{"compound": "Ag6 Co5 Cu1", "space_group": "P3m1, no. 156", "system": "-3.6% biaxial strain parallel to (10-10)", "method": "EAM (force field)", "strain-induced change in total energy [meV per atom]": 24.57, "direction-averaged in-plane stress σip (positive for tension) [GPa]": -7.760}